First-principles data

crystal  space group  method  volume [Å³/atom]
Fe$_{12}$ZnN$_4$  Im$\bar{3}$, No. 204  r2SCAN meta-GGA  11